{"formula": "HgZn3Se4", "sg": "Pmn21", "case": "interstitial Se, in the growth that favours it most", "xc": "r2SCAN+rVV10 with HSE06 band edges", "midgap formation energy [eV]": 1.69}
{"formula": "Rb2SbB3O8", "sg": "No. 14", "case": "barium-for-rubidium substitution, site 4e at 0.21 0.1 0.42, in the growth that favours it most", "xc": "r2SCAN with HSE06 band edges", "energy of formation for net charge +1 with the electron chemical potential at the VBM [eV]": -2.58, "energy of formation for net charge 0 with the electron chemical potential at the VBM [eV]": 1.98, "energy of formation for net charge -1 with the electron chemical potential at the VBM [eV]": 5.47}
{"formula": "4H-SiC", "case": "silicon-on-carbon antisite next to a carbon vacancy", "xc": "r2SCAN", "remark": "Si_C–v_C can rearrange into a lower defect", "charge-state transition level (2+/1+) referenced to the VBM [eV]": 0.77, "charge-state transition level (1+/0) referenced to the VBM [eV]": 1.02, "charge-state transition level (0/1-) referenced to the VBM [eV]": 2.26}
{"formula": "Ba3(BO3)P", "sg": "No. 194", "case": "carbon-for-phosphorus substitution, in the growth that favours it most", "xc": "r2SCAN with HSE06 band edges", "midgap formation energy [eV]": 3.06}
{"formula": "chalcopyrite CuGaTe2", "sg": "I-42d", "case": "Ni on Cu's site", "xc": "HSE06", "charge-state transition level (0/1-) referenced to the VBM [eV]": 1.35, "charge-state transition level (0/1-) under the CBM [eV]": 0.04}
{"formula": "zincblende GaAs", "case": "copper-for-gallium substitution next to an indium-for-gallium substitution", "xc": "HSE06", "remark": "shallow levels aren't counted", "maximum stable charge [e]": 0, "lowest stable charge state q_min [e]": -2}
{"formula": "brannerite-type ZnV2O6", "case": "holmium-for-zinc substitution, in the growth that favours it most", "xc": "r2SCAN with HSE06 band edges", "remark": "further charges may be stable", "energy of formation for net charge +1 with the electron chemical potential at the VBM [eV]": -1.73, "energy of formation for net charge 0 with the electron chemical potential at the VBM [eV]": 1.09}
{"formula": "GeSb2Te4", "sg": "No. 160", "case": "germanium self-interstitial, in the growth that favours it most", "xc": "r2SCAN+rVV10 with HSE06 band edges", "remark": "further charges may be stable", "energy of formation for net charge +4 with the electron chemical potential at the VBM [eV]": 1.27, "energy of formation for net charge +3 with the electron chemical potential at the VBM [eV]": 1.03, "energy of formation for net charge +2 with the electron chemical potential at the VBM [eV]": 0.77, "energy of formation for net charge 0 with the electron chemical potential at the VBM [eV]": 1.39}